HSE06 run on ordered YCo2Al0.5Ga1.5 [#38] finished: calculated bandgap energy = 0.0 eV
LDA run on PbGe3O8 [Cmmm] finished: calculated Eg^dir = 0.545 eV
rVV10 run on HfV2S3Se3 [P3m1] finished: single-crystal elastic constant C13 = 18.30 GPa, single-crystal elastic constant C33 = 41.80 GPa, single-crystal elastic constant C44 = 13.15 GPa, maximum site-projected spin moment = 1.149 μ_B, polycrystalline Poisson's ratio ν (Hill average) = 0.268
HSE06 run on Li2O4Rb2Th [#12] finished: calculated Eg^dir = 4.214 eV
PBEsol run on SbScY [#129] (remark: without LO-TO splitting) finished: highest phonon wavenumber at q = 0 (without LO–TO splitting) = 256 cm⁻¹
PET-OMat-S (machine-learned potential) run on CN5Nb6 [#164] finished: compression modulus = 278 GPa
PBEsol run on ordered Cd0.75Hg0.25S0.5Se0.5 [#160] finished: atomic volume = 27 Å³/atom
r2SCAN run on LiK2AgO2 [I4/mmm] finished: atomic volume = 20 Å³/atom
LDA (VWN) run on Al2In3Ta3 [#189] finished: density of states within about 0.2 eV of the Fermi energy = 0.518 states/eV per atom
PBEsol run on Rb2TeBr4I2 [I4/m] finished: atomic volume = 37 Å³/atom
r2SCAN run on rutile-type ZrO2 [P42/mnm], at 8 GPa finished: relative volume change = -3.472 %
PBEsol run on Cs3HO4S [#215] finished: electron band mass = 0.52 m_e
r2SCAN run on stannite Cu2SiTe4Zn [#121] (remark: without LO-TO splitting) finished: highest phonon wavenumber at q = 0 (without LO–TO splitting) = 347 cm⁻¹
r2SCAN run on CGaMo2 [#166], at the lattice parameters of Cr2GaC finished: average nearest-neighbor distance ⟨dNN⟩ = 2.196 Å, average of the 3 shortest interatomic distances from the Mo site = 2.052 Å
vdW-DF3-opt1 run on HgNZr2 [#63] finished: density of states within about 0.2 eV of the Fermi energy = 0.529 states/eV per atom
HSE06 run on CaNiPdSi2 [#119] (remark: without LO-TO splitting) finished: highest phonon wavenumber at q = 0 (without LO–TO splitting) = 355 cm⁻¹
MACE-MPA-0 (machine-learned potential) run on B2CaO6Zr [#167] finished: lowest zone-centre optic mode frequency (negative when imaginary) = 57.66 cm⁻¹
PBEsol run on Al3Cu2ScZnZr2 [#38] finished: θD from the mean sound velocity = 449.6 K
r2SCAN+rVV10 run on HfSe4Sn [#12] finished: unit-cell edge length a = 13.97 Å, lattice parameter b = 3.777 Å, c-axis length = 6.653 Å, density = 6.521 g/cc, average nearest-neighbor distance ⟨dNN⟩ = 2.682 Å, conventional unit cell angle β = 117.2 degrees
PBEsol run on CrHf2Pd [#225] finished: lowest zone-centre optic mode frequency (negative when imaginary) = 147.8 cm⁻¹
PBEsol run on ordered Sr2ZnSb0.5As0.5Bi [#8] (remark: without LO-TO splitting) finished: highest phonon wavenumber at q = 0 (without LO–TO splitting) = 213 cm⁻¹
r2SCAN run on Au2InPdSb [#156], at the lattice parameters of PdNi2InSb finished: lowest zone-centre optic mode frequency (negative when imaginary) = 96.70 cm⁻¹
PET-MAD-S 1.6 (machine-learned potential) run on CdSnAsSb [I212121] finished: compression modulus = 47 GPa
LDA (VWN) run on η-AuSn4 [Ccce], +0.8% uniaxial strain along [001] finished: density of states within about 0.2 eV of the Fermi energy = 0.453 states/eV per atom